Simulation summary

crystal & case & functional & remark & Mo 3d5/2 core-level binding energy relative to E_F (calibrated against one experimental peak) [eV] & Mo 3d5/2 core-level shift with respect to the substrate line [eV] \\
\hline
pristine molybdenum (110) substrate & surface Mo atom (bonded to 10 Mo, and to P of the adsorbate; 0.1 Å above the adsorbate-free surface's top heavy atom) beside reacted PH3 (split into P (on Mo) and 3 × H (on Mo)), coverage 0.89 per nm² & RPBE ΔSCF on r2SCAN+rVV10 geometries & its lab check passed, but had no case like this; other products may be lower & 227.77 & -0.13 \\